Simulation summary

YNb3O6 (P-62m, no. 189) by r2SCAN, harmonic => minimum optical phonon frequency at q = 0 (r2SCAN, imaginary given as negative) 164 cm⁻¹, highest optical phonon frequency at the Gamma point calculated with r2SCAN without LO/TO splitting 664 cm⁻¹, softest cell-doubling zone-boundary phonon in r2SCAN (imaginary frequencies given as negative) 66 cm⁻¹, frequency of the most unstable phonon mode from r2SCAN (negative, or 0 if all modes are stable) 0 cm⁻¹, ω_max (r2SCAN) 723 cm⁻¹, average phonon frequency (r2SCAN) 390 cm⁻¹
Ca2GaZr2N5 (P3m1, no. 156) by r2SCAN meta-GGA => ρ_calc 5.15 g/cc, formation energy with respect to competing phases 52 meV atom⁻¹, cohesive energy (E_coh) 5.73 eV atom⁻¹
MgZnBe4N4 (P2/m, no. 10) by HSE06 hybrid DFT => computed energy gap 4.9 eV
Fe7AlN2 (Fm-3m, no. 225) by r2SCAN meta-GGA => net magnetic moment μ 1.7 Bohr magnetons per atom
CsCuHfS3 (Pnma) by r2SCAN meta-GGA => modulus of elasticity in shear 24 GPa, Young's modulus of elasticity 61 GPa
LiCuMgCrO4 (P2/m, no. 10) by r2SCAN+U => mean atomic volume 9 A^3/atom
Mo3C2 (R-3c) by r2SCAN+DMFT at 600 K with a fixed double counting, paramagnetic => DMFT spectral gap in the paramagnetic state 0.0 eV, DMFT mass enhancement 1/Z 1.12, Sommerfeld parameter γ per f.u. in dynamical mean-field theory (DMFT) 9.7 mJ/(mol K²), largest single-axis instantaneous local moment from dynamical mean-field theory 1.73 μ_B, largest long-lived local moment along one axis in paramagnetic DMFT 0.09 μ_B [observed: Mo3C2 (complex hexagonal, P63/mmc): band gap 0 eV (a metal, no gap)]
Rb4Fe3GaO8 (Cc, no. 9) by r2SCAN+U => computed E_g (direct) 3.18 eV
MnAuSi2 (Pmm2) by r2SCAN meta-GGA => ρ_calc 8.11 g/cc, formation energy with respect to competing phases 74 meV atom⁻¹, cohesive energy (E_coh) 4.12 eV atom⁻¹, electronic density of states at the Fermi level N(E_F) 0.29 per eV per atom
Cu2HfO3 (P-1, no. 2) by r2SCAN meta-GGA => formation energy from the elements -2.1 eV atom⁻¹
SbSiSe4 (C2/m, no. 12), spin polarisation off by r2SCAN+rVV10 => formation energy from the elements -0.3 eV atom⁻¹
CoPdZrO6 (P2/c) by r2SCAN+U => net magnetic moment μ 0.0 Bohr magnetons per atom
Rb3K(BF4)4 (Pm, no. 6) by G0W0 from r2SCAN => computed direct–fundamental quasiparticle gap difference (G₀W₀, electron–hole interaction neglected) 0.00 eV
MoCrNi6 (P4/mmm, no. 123) by r2SCAN meta-GGA => net magnetic moment μ 0.0 Bohr magnetons per atom
Ti2Fe2Co2SnGe (P4mm, no. 99), double counting: fixed, bands: pbesol, kelvin: 600 by PBEsol+DMFT at 600 K with a fixed double counting, paramagnetic => DMFT spectral gap in the paramagnetic state 0.0 eV, DMFT mass enhancement 1/Z 1.91, Sommerfeld parameter γ per f.u. in dynamical mean-field theory (DMFT) 40.2 mJ/(mol K²), largest long-lived local moment along one axis in paramagnetic DMFT 0.52 μ_B, largest single-axis instantaneous local moment from dynamical mean-field theory 1.75 μ_B
Sr2Zr7O16 (R-3, no. 148) by HSE06 hybrid DFT => formation energy from the elements -3.5 eV atom⁻¹
MnNbPO2(PO4) (P21/c) by r2SCAN+U+rVV10 => ρ_calc 3.98 g/cc, formation energy with respect to competing phases 95 meV atom⁻¹
Gd2MoO5 (P42/m, no. 84) by r2SCAN meta-GGA => mean atomic volume 14 A^3/atom
NiOsO3(OH) (Pm, no. 6) by r2SCAN+U => mean atomic volume 9 A^3/atom
La2VTe4 (Imma) by r2SCAN+rVV10 => mean atomic volume 33 A^3/atom
LaBiRuO5 (P2/m) by r2SCAN+rVV10 => mean atomic volume 14 A^3/atom
Co2Pd3Ge3 (P63/mcm, no. 193) by r2SCAN meta-GGA => mean atomic volume 14 A^3/atom
ordered Ge0.625Si0.375O2 (Cmmm, no. 65) by a learned potential, quasi-harmonic to first order, on a structure that the potential relaxed and DFT didn't => orientationally averaged coefficient of linear thermal expansion α at 300 K from a machine-learned interatomic potential 4.3 ppm/°C, linear thermal expansivity α averaged over 300–1000 K with a machine-learned force field 6.0 ppm/°C, Grüneisen parameter γ at 300 K (MLIP) 1.17, thermal pressure coefficient at 300 K from a machine-learning potential 3.49 MPa/K, axial thermal expansivity along a at T = 300 K using a machine-learned force field 5.7 ppm/°C, α_b (300 K, MLIP) 5.2 ppm/°C
SbBr2Cl9(01-1) slab (P-1, no. 2) by r2SCAN+rVV10 => surface formation energy 0.1 J/m^2